Task: estimate the DD-r2SCAN result for the Ir interstitial (Ir_i) in baddeleyite-type hafnium oxide (net spin 1 μB at charge +4 and 0 μB at charge +3) (remark: an unsure charge correction; the host also self-traps holes; such values missed their lab check).
Answer: vertical photoluminescence energy for hole capture at charge +3 0.32 eV and vertical photoionization energy for hole emission from charge state +4 2.09 eV